Computed values

- GaAl2Sb3 (Cc, no. 9), for T = 600 K: r2SCAN+rVV10 phonon thermal conductivity in the a direction inside one 100 nm grain 5.4 W/m-K, intragrain lattice thermal conductivity along b for a grain size of 100 nm 5.0 W/m-K, lattice thermal conductivity along the c axis within a single 100 nm grain 5.3 W/m-K
- Cs3Re3S4I4 (Fm-3m, no. 225), for T = 300 K: r2SCAN+rVV10 phonon frequency below which 50% of the heat is carried for a grain size of 100 nm 16 cm⁻¹, phonon frequency below which 90% of the heat is carried for a grain size of 100 nm 50 cm⁻¹
- 1111-type CaFeAsF, for T = 300 K: DFT-r2SCAN phonon thermal conductivity along the a axis 8.7 W/m-K, κL,b 8.7 W/m-K, lattice thermal conductivity along the c axis 3.9 W/m-K
- TaW (P21/m, no. 11): PBEsol with spin–orbit coupling superconducting pairing gap 0.025 meV, London penetration length 32 nm, coherence length 4100 nm, γ (with electron-phonon mass enhancement) 4.9 mJ/(K² mol of formula units), spin-summed density of states at the Fermi energy 0.76 per eV per atom, Drude plasma energy 7.3 eV